Cs3HIBr (P21/m) | DFT-HSE06 | calculated direct band gap 4.07 eV | calculated E_gap with SO coupling 3.81 eV | calculated smallest direct gap including spin–orbit coupling (SOC) 4.06 eV
Bi2CoPtO8 (Cmmm) | DFT-HSE06 | calculated direct band gap 0.48 eV
CsAgCo2Br6 (C2/c) | r2SCAN+U+rVV10 | calculated direct band gap 2.23 eV
CaFe4(PO4)4 (P-1) | DFT-HSE06 | calculated direct band gap 1.63 eV